With TPSS, we obtain for orthorhombic Sb2Se3 in Pnma an electron effective mass of 0.43 m_0. When it is measured, the electron mass is 2.2 m_e.
Calculations on an Al_P[0] center (site 2 of 3) in Al4P3As in R3m (32-atom cell, chemical potentials of the pure elements) with PBEsol+D3(BJ) (remark: doubtful: it includes the strain energy of another functional's geometry) yield a formation enthalpy of 3.87 eV.
Calculations on ScAlN2 in P4/mmm with GGA-PBE yield a theoretical smallest valence-to-conduction band gap at the same k-point of 0.758 eV.
With r²SCAN, we obtain for a W4Mo3(110) slab in I4/mmm (11.1 Å thick) a WF of 4.69 eV.